* am-In2O3, In atom (bonded to 5 O and 1 H; to 6 O without the defect; 1.92 Å from the defect) at an O vacancy holding one H (charge +1; as H on metal; the missing O was bonded to 4 In; nearest metals In at 2.0 Å, In at 2.1 Å, In at 2.2 Å, In at 2.9 Å and In at 3.5 Å): HSE06 on r2SCAN geometries (remark: such values missed their lab check, which had only other elements; a learned potential made the glass) quadrupole coupling constant C_Q of ¹¹⁵In -99 MHz
* amorphous InGaO_x (In/Ga = 1/2), In atom (bonded to 5 O at 2.03 to 2.23 Å), no defects, quench #7: HSE06 on r2SCAN geometries (remark: such values missed their lab check, which had only other elements; a learned potential made the glass) quadrupole coupling constant C_Q of ¹¹⁵In -305 MHz
* amorphous In-Zn oxide (In:Zn = 1:2), In atom (bonded to 6 O at 2.09 to 2.36 Å), defect-free, quenched sample 5: r²SCAN (remark: such values missed their lab check, which had only other elements; a learned potential made the glass; the sign means little, as η is near 1) quadrupole coupling constant C_Q of ¹¹⁵In 234 MHz, EFG asymmetry parameter η 0.94
* non-crystalline In–Ga–Zn oxide with [In]:[Ga]:[Zn] = 4:1:1, In atom (bonded to 5 O at 2.06 to 2.31 Å) (the higher in coupling of 2 such), no defects, quench #5: HSE06 on r2SCAN geometries (remark: such values missed their lab check, which had only other elements; a learned potential made the glass) quadrupole coupling constant C_Q of ¹¹⁵In 444 MHz